{"formula": "ordered Hf0.5Zr0.25Ti0.25O2", "sg": "I-4", "xc": "r2SCAN+SOC", "remark": "doubtful: the cell and its end members may not have kept one structure", "energy of mixing from HfZrO4 and HfTiO4 in the I41/a structure [meV/atom]": 2.163}